Compound, Case, Functional, Remark, BDE at 0 K [eV]
gas-phase dissociation ZnCl(OtBu) → Zn(OtBu) + Cl, -, PBE0-D3(BJ)//ωB97X-D3(BJ), not checked against measurements, 4.44
the gas-phase dissociation EtCOOH → C2H5 + HOCO, parent molecule: propionic acid, B2GP-PLYP-D3(BJ)//ωB97X-D3(BJ), not checked against measurements, 3.92
gas-phase dissociation SiI(OMe)3 → Si(OMe)3 + I, -, B2GP-PLYP-D3(BJ)//ωB97X-D3(BJ), not checked against measurements, 3.60
unimolecular decomposition of HfF₃Cl(g) to HfF₃(g) and Cl(g), -, B2GP-PLYP-D3(BJ)//ωB97X-D3(BJ), not checked against measurements, 5.30
gas-phase dissociation Si(nPr)(OMe) → Si(OMe) + nPr, -, PBE0-D3(BJ)//ωB97X-D3(BJ), not checked against measurements, 2.85
gas-phase dissociation MoCl5(NHMe2) → MoCl4(NHMe2) + Cl, -, PBE0-D3(BJ)//ωB97X-D3(BJ), not checked against measurements, 1.79
gas-phase dissociation AuMe(C2H4) → Au(C2H4) + CH3, -, ωB97M-V//ωB97X-D3(BJ), not checked against measurements, 3.29
the gas-phase dissociation COF2 → CF2 + O, -, r2SCAN-D4//ωB97X-D3(BJ), not checked against measurements, 6.98
unimolecular decomposition of IrOI₂(g) to IrI₂(g) and O(g), -, B2GP-PLYP-D3(BJ)//ωB97X-D3(BJ), not checked against measurements, 4.80
CHF₂OCH₃ → CHF₂ + OCH₃ (gas phase), parent molecule: difluoromethyl methyl ether, CCSD(T)//ωB97X-D3(BJ), not checked against measurements, 4.35
unimolecular decomposition of BiOCl(g) to BiCl(g) and O(g), -, r2SCAN-D4//ωB97X-D3(BJ), not checked against measurements, 3.49
gas-phase dissociation SiMe3(OPh) → SiMe3 + OPh, -, ωB97M-V//ωB97X-D3(BJ), not checked against measurements, 4.41
gas-phase dissociation CoCp(CO)2 → CoCp(CO) + CO, -, PBE0-D3(BJ)//ωB97X-D3(BJ), not checked against measurements; the double hybrid and the other functionals disagree, 1.36
gas-phase dissociation GeCl3(OPh) → GeCl3 + OPh, -, PBE0-D3(BJ)//ωB97X-D3(BJ), not checked against measurements, 2.67
the gas-phase dissociation InCl2(OCH2CF3) → InCl2 + OCH2CF3, -, PBE0-D3(BJ)//ωB97X-D3(BJ), not checked against measurements, 2.89
gas-phase dissociation hfac → CF3CCHC(O)CF3 + O, parent molecule: the neutral radical of the hexafluoroacetylacetonato ligand, r2SCAN-D4//ωB97X-D3(BJ), not checked against measurements, 5.40